DFT results

With DD-r²SCAN, we obtain for a substitutional Mn dopant in Si (ground-state configuration in each charge state) an isotropic principal value of the elastic dipole (positive if it expands the crystal) (charge -2, Fermi level at the valence band top) of 3.7 eV. With r²SCAN on r²SCAN+rVV10 geometries, we obtain for a C atom (bonded to 3 H and C; one of 2 alike) of intact adsorbed iPrOH on bare NiSi(010), in the setting Pnma, whose b is the shortest axis (coverage 0.89 per nm²) (remark: the thin slab distorts; the surface is metastable, as it has a lower form) a Bader charge of C (ground state) of 0.05 e and a range of the initial-state C 1s shifts over the like atoms (highest less lowest) of 0.16 eV. With PBEsol (partly with r²SCAN force constants) + T-matrix and Boltzmann transport, we obtain for interstitial H in zinc-blende InAs (F-43m) (charge +1, no free-carrier scattering, 1e20 defects/cm³) (remark: the same calculation in r2SCAN missed its lab check on dopants that give free carriers; the defect's scattering is probably a little low; the host's gap nearly or wholly closes in this functional; rough, as an atom is too loosely held to be harmonic) a lattice thermal conductivity at 300 K (free paths limited by boundaries to 20 nm) of 2.55 W/(m K), a lattice thermal conductivity at 300 K (free paths limited by boundaries to 100 nm) of 4.51 W/(m K) and a lattice thermal conductivity at 300 K (free paths limited by boundaries to 1000 nm) of 7.05 W/(m K). With r²SCAN on r²SCAN+rVV10 geometries, we obtain for a vacancy of O at the 180° domain wall on (11-20) in R3c LiNbO3 (for the Y wall, with a charge-+2 defect at (0.25, 0.625, 0.875) in rhombohedral coordinates of the non-polar parent and a wall defect density of 1 per 82 Å²) (remark: not checked against measurements; uncorrected for its images' field, which can attract the wall) a binding energy to the wall (positive if they attract) of 0.070 eV and a size of its energy difference between the two domains of 0.026 eV. Calculations on an In atom (with a share of the trapped electrons; neighbours O at 2.10, 2.23 and 2.26 Å; nearest metal Zn at 2.55 Å; 2.17 Å from the defect) at an O vacancy holding one H (charge -1; as H on metal; the missing O was bonded to 2 In, 1 Ga and 1 Zn; nearest metals Ga at 2.0 Å, In at 2.2 Å, In at 2.2 Å, Zn at 2.3 Å and In at 3.4 Å) in amorphous indium gallium zinc oxide with an atomic ratio of In:Ga:Zn = 5:1:3 with LAK ΔSCF on r²SCAN geometries (remark: not checked against measurements; a learned potential made the glass; it may ionize in a larger cell; metals trap two of the electrons, and in HSE06 such forms are almost never as stable as charge +1; without the cell's charged background, about 0.2 eV higher per unit of positive charge) yield a core-level In 3d binding-energy shift (relative to its element's mean in the defect-free film) of -0.51 eV. Calculations on a Pca2_1 HfO2 (011) slab in vacuum (8 cation layers) (P along c, 1 F⁻ added to the P+ surface and 1 H⁺ to the P− surface per 37 Å²) with r²SCAN+rVV10 (remark: not checked against measurements) yield a mean cation Bader charge in cation layer 7 (counted from the polarization's positive face) of 2.67 e and a mean cation Bader charge in cation layer 8 (counted from the polarization's positive face) of 2.61 e. With PBEsol, we obtain for Ti at the Σ7 (321)[-111] symmetric tilt grain boundary in fcc Ir (one solute atom per 0.83 nm²) (remark: only its sign in r2SCAN was checked against measurements) a Rice-Wang change in the work of separation per solute atom (negative if embrittling) (solute at its most stable site on either fracture surface) of -0.33 eV. Calculations on Co migration by the interstitial mechanism in Nb (Im-3m) with RPBE on r²SCAN geometries (remark: the same calculation in r2SCAN missed its lab check) yield an energy of the highest saddle above the substitutional guest of 2.04 eV.